amorphous InGaZnO4 (cooled at 270 K/ps), O atom (bonded to 2 Ga and 1 Zn at 1.84 to 1.92 Å), defect-free, quenched sample 7 by r²SCAN with semicore states (remark: such values missed their lab check; a learned potential made the glass; the sign means little, as η is near 1) → electric quadrupole coupling constant C_Q of the O-17 nucleus 4.45 MHz